HSE06 run on HfIrPtNi (Pmmm), at the lattice parameters of TiIrPtNi finished: calculated energy gap = 0.00 eV
HISS run on ordered Ga0.8Al0.2Sb (I-4) finished: calculated energy gap = 1.45 eV; vs measured: Ga0.8Al0.2Sb (alloy, F-43m): band gap = 0.94 eV (300 K, cast ingot, p-type 8.6e17 to 2.8e18 cm-3, optical)
r2SCAN+rVV10 run on NiZn8 (I4/mmm) finished: calculated energy gap = 0.00 eV
HISS run on Na5LiO6 (Cm) finished: calculated energy gap = 5.36 eV
HSE06 run on Sr2GaBiO6 (C2/m), at the lattice parameters of Sr2AuBiO6 finished: calculated energy gap = 1.81 eV
PBE0 run on Cu2NiSiO4 (P2/m), -1.6% [001] uniaxial strain finished: calculated energy gap = 3.87 eV
HSE06 run on anatase TiO2 (I41/amd) finished: calculated energy gap = 3.64 eV; vs measured: band gap = 3.2 eV (anatase)
HSE12s run on LaRhAl4Si2 (P4/mmm) finished: calculated energy gap = 0.00 eV
HSE06 run on In3Zn2Sn (P4/mmm), at the lattice parameters of Mg3Zn2Sn finished: calculated energy gap = 0.00 eV
r²SCAN run on Ti2AgAl3 (Cmmm), biaxially strained by -1.5% in the (010) plane finished: calculated energy gap = 0.00 eV
r²SCAN run on wurtzite CdO (P63mc), -1% uniaxial strain along [1-100] (remark: doubtful: the gap is so narrow that the bands may be crossed or inverted) finished: calculated energy gap = 0.14 eV; vs measured: unstrained CdO (Fm-3m): optical gap = 2.5 eV
r2SCAN+SOC run on BaAgAl (P4/nmm) finished: calculated energy gap = 0.00 eV